Computed values

Crystal & Space group & Method & Volume [Å³/atom] \\
\hline
BaGa4C5 & P-1 & r2SCAN+rVV10 & 15.9 \\